Calculated properties

WNbSe2S2 (Pm, No. 6); PBE+D3(BJ); mixing enthalpy with respect to Pm NbWS4 and Pm NbWSe4: 2.881 meV/atom